Computed values

orthorhombic AlInN2 (100) [wurtzite (11-20)]/hexagonal WSe2 (0001) stack
functional: r2SCAN+rVV10
work of separation: 0.440 J m-2
closest atomic contact across the interface: 3.05 Å
interface dipole Δ: 0.256 eV

hexagonal CdSe (10-10)/cubic BaZrO3 (100) heterojunction
functional: r2SCAN+rVV10 with HSE06 band edges
valence band offset (CdSe relative to BaZrO3): 1.18 eV
conduction band offset (CdSe relative to BaZrO3): -2.05 eV

Si0.8B0.2O1.63N0.18 deposited on GaN
functional: r2SCAN with hybrid band edges
remark: a learned potential made the glass
VBO (barrier for holes): 1.42 eV

cubic CaTe (100)/tetragonal PbTiO3 (100) stack
functional: r2SCAN+rVV10
work of separation: 0.641 J m-2
closest atomic contact across the interface: 2.40 Å
interface dipole Δ: 0.677 eV

3C-Ag (111)/trigonal Pd3P2S8 (0001) stack
functional: r2SCAN+rVV10
remark: this method failed a lab check: work of separation
work of separation: 0.238 J m-2

cubic TiW (110) [bcc (110)]/cubic ScNiBi (110)
functional: r2SCAN+rVV10 with HSE06 band edges
remark: this method failed a lab check: a barrier's change between two metals on one substrate
electron Schottky barrier: 0.0963 eV
hole Schottky barrier: 0.108 eV

orthorhombic MgTi2O5 (001)/cubic Si (111) heterojunction, fit 2
functional: r2SCAN+rVV10 with HSE06 band edges
valence band offset (MgTi2O5 relative to Si): -2.95 eV
conduction band offset (MgTi2O5 relative to Si): 0.387 eV

C2/c SrGa4O7(001) on F-43m CdTe(110)
functional: r2SCAN+rVV10 with HSE06 band edges
valence band offset (SrGa4O7 relative to CdTe): -2.02 eV
conduction band offset (SrGa4O7 relative to CdTe): 1.06 eV

monoclinic BiO2 (111)/ε-GaSe (0001) stack
functional: r2SCAN+rVV10
work of separation: 0.394 J m-2
closest atomic contact across the interface: 3.03 Å
interface dipole Δ: 0.861 eV

cubic CoSi (110)/cubic CdSe (110) stack
functional: r2SCAN+rVV10
closest atomic contact across the interface: 2.27 Å
interface dipole Δ: 0.612 eV

V (110) deposited on Y2O3 (110)
functional: r2SCAN+rVV10
interfacial distance: 1.65 Å

D0a Cu3Al (100)/trigonal TiTe2 (0001) stack
functional: r2SCAN+rVV10
work of separation: 0.754 J m-2
closest atomic contact across the interface: 2.56 Å
work function of Cu3Al minus that of TiTe2: -0.0757 eV